Task: estimate the r2SCAN+rVV10 result for the molybdenum platinum sulfide MoPtS₄ (C2/m, #12).
Answer: E_form -0.49 eV per atom

Q: What does PET-OMAD-S (machine-learned potential) give for TaMoS₂Se₂ (P3m1, #156) (remark: doubtful: it includes the strain energy of another functional's geometry)?
A: The E_form is -0.88 eV per atom.

Q: What does SCAN give for the indium gallium aluminum arsenide InGaAlAs₃ (Imm2, #44) (remark: doubtful: it includes the strain energy of another functional's geometry)?
A: The E_form is -0.42 eV per atom.

Q: What does optB88-vdW give for the hafnium niobium titanium oxide HfNbTi₂O₈ (Pmmm, #47) (remark: doubtful: it includes the strain energy of another functional's geometry)?
A: The E_form is -3.35 eV per atom.